Calculated properties

crystal & space group & system & theory & remark & result \\
\hline
Ra2HoNbO6 & Fm-3m & F on O's site & the study of a defect in HSE06 (on r2SCAN's structures) & 4f levels left out & HSE06-calculated depth ΔE of the deepest defect level from the closer of Ec and Ev 0.32 eV; dopant donor level below the CBM (HSE06) 0.32 eV \\
K₂Au₃Pb & #51 & (001) face, sites: 1 & RPA, on RPBE's structures & relaxed again to a volume 11% larger than its try's & RPA adsorption energy of O 0.56 eV \\
CaHfN₂ & #166 & - & r2SCAN, at 300 K with vibrations & - & V(300 K) from r2SCAN with phonon contributions 13.14 A^3/atom \\
Bi₃AsSe₃ & #160 & - & DFT-r2SCAN & - & ΔHf -0.3 eV/atom \\